T2-MgAl2C2 | r2SCAN, on the structure from r2SCANh, of the electrons alone, at long wavelengths | refractive index in r2SCAN 2.692 | birefringence in r2SCAN 0.189